r²SCAN gives Al2BiSb(110) (I-42d, No. 122) a meta-GGA (r2SCAN) adsorption energy for *N of 0.29 eV.
r²SCAN gives trivanadium tetrasulfide(001) (C2/m, No. 12) a meta-GGA (r2SCAN) adsorption energy for *N of -1.13 eV.
r²SCAN gives the (001) surface of Mn2FeAl (Pmma) (slab: large) a meta-GGA (r2SCAN) adsorption energy for *N of -1.29 eV, a meta-GGA (r2SCAN) adsorption energy for *O of -1.07 eV and a nitrogen adsorption energy minus oxygen adsorption energy with the r2SCAN meta-GGA functional of -0.22 eV.
r²SCAN gives the (10-10) surface of IrZn (P-6m2) (slab: large) a meta-GGA (r2SCAN) adsorption energy for *N of 0.37 eV, a meta-GGA (r2SCAN) adsorption energy for *O of 0.72 eV and a nitrogen adsorption energy minus oxygen adsorption energy with the r2SCAN meta-GGA functional of -0.35 eV.